{"compound": "pseudomorphic Si0.5Ge0.5/Si(001)", "system": "Ge atom (bonded to 3 Si at 2.40 to 2.54 Å; 2.1 Å from the defect's centre; 2.1 Å into the Si0.5Ge0.5 from the interface) at a Si vacancy (charge 0; 0.7 Å into the Si0.5Ge0.5 from the interface) in a stack", "method": "r²SCAN ΔSCF on HSE06 geometries", "remark": "atoms' shifts narrowly missed their lab check; one small model of the interface", "shift in the germanium 2p core-electron binding energy from its mean inside the pristine Si0.5Ge0.5 [eV]": -0.25}